Computed values

At the HSEsol level, Bi2Mg2LiRb (P4/nmm) shows an E_form of -0.56 eV/atom. According to r2SCAN, LiRu4ZnP4 (I4mm) has a formation energy with respect to competing phases of 65 meV/atom and a DOS(EF) of 0.27 per eV per atom. At the r2SCAN level, HfNi5 (P6/mmm) shows an atomic volume of 12.3 A^3/atom. At the r2SCAN+rVV10 level, In5CuSe4S4 (F-43m) shows an atomic volume of 23.4 A^3/atom.